Calculated properties

compound & symmetry & system & functional & remark & axial ⁹³Nb hyperfine coupling b (A∥ = a + 2b) [MHz] \\
\hline
monoclinic O2Zr & No. 14 & niobium substituting for zirconium paired with the fluorine interstitial (Nb_Zr–F_i), charge -2, spin 1, about C1 symmetry, nucleus: Nb with 7 O at 2.07 to 2.35 Å, part of the defect and with the most spin & r2SCAN on HSE06 geometries & transition-metal guests' couplings missed their lab check; the orbital term is left out, and may be large; in a test radical the isotropic part was over 25% off the all-electron value & 16.5 \\
m-HfO2 & - & barium substituting for hafnium paired with niobium substituting for hafnium (Ba_Hf–Nb_Hf), charge -2, spin 1/2, about C1 symmetry, nucleus: Nb with 7 O at 1.92 to 2.38 Å, part of the defect and with the most spin & PBEsol on HSE06 geometries & transition-metal guests' couplings missed their lab check; the orbital term is left out, and may be large & -90.0 \\
beta-N4Si3 & - & niobium substituting for silicon (Nb_Si), charge -1, spin 1, about Cs symmetry, nucleus: Nb with 5 N at 1.96 to 2.60 Å, part of the defect and with the most spin & r2SCAN on HSE06 geometries & transition-metal guests' couplings missed their lab check; the orbital term is left out, and may be large; in a test radical the isotropic part was over 25% off the all-electron value & 29.7 \\